Simulation summary

We ran r2SCAN shifted to the HSE06 gap on SrZnSnF6 (space group P312) and found that its onset of direct absorption at 1 per μm is 5.08 eV, its computed onset above band gap is 0.32 eV, its onset of direct absorption at 10 per μm is 5.21 eV, its direct absorption at 589 nm is 0.00 per μm and its efficiency of an ideal solar cell 0.5 μm thick by direct absorption is 0.0 %.